HfO2 in Pca21, C on O's site next to Y on Hf's site, charge +1, at a 3-fold site of O, C1 symmetry / HSE06 at r2SCAN's lattice / average C–O bond length over 2 bonds to the defect C 1.496 angstrom
alpha-Al2O3 in R-3c, C on Al's site next to Y on Al's site, charge -1, C1 symmetry / HSE06 at r2SCAN's lattice (remark: the structure may be metastable in r2SCAN) / average C–O bond length over 2 bonds to the defect C 1.462 angstrom